Computed values

We ran r²SCAN+rVV10 on Ba2ZrO3F2 (space group I-4m2) and found that its volume per atom is 17 Å3/atom.